Calculated properties

formula	symmetry	system	functional	remark	result
1T-PtSe₂	#164	Pt-site Rh, substituted fraction x = 1/9	optB88-vdW	doubtful: it includes the strain energy of another functional's geometry	energy of substitution -0.27 eV
ZnRbP	#187	-	PBEsol	-	calculated electronic band gap 0.68 eV
CoPS	#14	-	PET-OMat-S (machine-learned potential)	without LO-TO splitting	top zone-centre optical mode 446 cm^-1
MgHf2S4	C2/m	(001) surface, 5.5 Å film	HSE12s	doubtful: it includes the strain energy of another functional's geometry	surface energy σ 1.73 J/m²
Al₆ZrSc₂	#191	-	r2SCAN+rVV10	-	formation energy per atom -0.52 eV atom⁻¹
alpha-MoB₂	#191	B-site N, doped with 6.25% nitrogen	r2SCAN	-	DOS within ~0.4 eV of EF 0.351 states/eV per atom
D03 GaFe₃	-	-	PBEsol+DMFT	-	long-time d-shell moment in the paramagnet (maximum over sites) 2.349 Bohr magnetons; maximum short-time (τ = 0) d-shell moment 2.629 Bohr magnetons
(110)-oriented PdPtCa₂ surface	#225	t_film = 9.7 Å	LDA	doubtful: it includes the strain energy of another functional's geometry	surface energy σ 0.97 J/m²
BiInRb₂Cl₆	#146	-	SOGGA11-X	-	calculated electronic band gap 4.54 eV
Zr3Se2Te4	P-3m1	Sn substituting for Zr (next to 6 Te), 1 in 12	HSE06+D3(BJ)	-	energy of substitution 3.54 eV
TaO₂I	#63	-	r2SCAN+D3(BJ)	-	hole effective mass (harmonic mean over directions) 0.776 m_e
AlFe₂	#139	-	PBEsol	doubtful: it relaxed to a cell whose proportions differ from the given one's by over 8%	magnetic moment 1.17 Bohr magnetons per atom
wolframite-type NbScO₄	#13	Sc-site Y, substituted fraction x = 1/4	PET-OMat-S (machine-learned potential)	-	energy of substitution -0.29 eV
ScNiSi3	Cmmm	(100) surface, 7.6 Å film	r2SCAN	-	DOS within ~0.2 eV of EF 0.442 states/eV per atom
(001)-oriented InCo₄S₈ surface	#216	t_film = 9.6 Å	PBEsol	-	electron work function 5.42 eV
Sc2InN3	C2/c	(010) surface, 14.4 Å film	HISS	-	calculated direct gap Eg,dir 1.862 eV
HfPt9Sn2	P4/mmm	Cu substituting for Pt (site 3 of 4), 1 in 36	r2SCAN	-	cell length a 4.014 Å; length of lattice vector c 12.06 Å; ⟨d⟩ from the doped site to its 12 NNs 2.820 Å; change in average atomic volume -0.338 %
(010)-oriented HgBa₂AsSb surface	#11	t_film = 14.1 Å	HSE12s	-	electron affinity 2.87 eV
AlB2-type VB₂	#191	B-site N, substituted fraction x = 1/16	r2SCAN+SOC	doubtful: it includes the strain energy of another functional's geometry	energy of substitution 3.63 eV
PtNiCu2Al6	Cm	(010) surface, 8.3 Å film	MS0	-	DOS within ~0.2 eV of EF 0.330 states/eV per atom
Hg2ZnSTe2	I-4m2	Se substituting for S, 1 in 5	HSE06	-	energy of substitution -0.21 eV
InSr₂As₂	#9	neutral H interstitial, supercell size: 30 atoms	r2SCAN+SOC	-	DOS within ~0.4 eV of EF 0.163 states/eV per atom
In2Ga3As4Sb	I-4m2	(100) surface, 4.2 Å film	r2SCAN	-	surface energy σ 0.47 J/m²
SnIr₂SrSb	#129	-	optB88-vdW	doubtful: it includes the strain energy of another functional's geometry	formation energy per atom -0.30 eV atom⁻¹